Calculated properties

According to rev-vdW-DF2, SiHOC(CH3)(CHC(CH3)(O)) adsorbed on Ru/Si-terminated CsCl-type RuSi(110) has a length of the O–Si bond in the adsorbed state of 1.75 Å and a length of the Si–H bond in the adsorbed state of 1.50 Å.
At the transition-state theory on optB88-vdW//r2SCAN+rVV10 level, the reaction pyrrole → C4H4N* + H* (by C-H scission, with the H going to the surface's N) on pristine (100) surface of TiN (1.16 nm² periodic slab, gas held at 10 Pa) (remark: r2SCAN+rVV10 missed its lab check on sticking probabilities; its electronic state is in doubt; the product can fall back, so it assumes a further step that takes 1 s; with estimated vibrations) shows a log10 of net reaction events per site per second at 150 °C, disregarding competing reactions of -17.4, a log10 of net reaction events per site per second at 250 °C, disregarding competing reactions of -16.5, a log10 of net reaction events per site per second at 350 °C, disregarding competing reactions of -15.8 and a log10 of net reaction events per site per second at 450 °C, disregarding competing reactions of -15.3.